Calculated properties

As45S5Se15Te35 glass
functional: r2SCAN meta-GGA
remark: a learned potential made the glass
static dielectric constant ε0: 18.0

Ti0.32Hf0.28Lu0.28Y0.12O1.8 glass
functional: r2SCAN meta-GGA
remark: a learned potential made the glass
static dielectric constant ε0: 20.4

Ta0.93Ti0.07O2.465 glass
functional: r2SCAN meta-GGA
remark: a learned potential made the glass
static dielectric constant ε0: 19.7

amorphous Ta59Al21Si14Ti6 oxide
functional: r2SCAN meta-GGA
remark: a learned potential made the glass
static dielectric constant ε0: 15.2

AlLaOxNy glass (Al:La = 63:37, O:N = 83:17)
functional: r2SCAN meta-GGA
remark: a learned potential made the glass
static dielectric constant ε0: 15.4

amorphous Si67La33 oxynitride with 39% N
functional: r2SCAN meta-GGA
remark: a learned potential made the glass
static dielectric constant ε0: 13.4

As30Sb27Se43 glass
functional: r2SCAN meta-GGA
remark: a learned potential made the glass
static dielectric constant ε0: 20.0

amorphous Si82Zn18 oxide
functional: r2SCAN meta-GGA
remark: a learned potential made the glass
static dielectric constant ε0: 5.10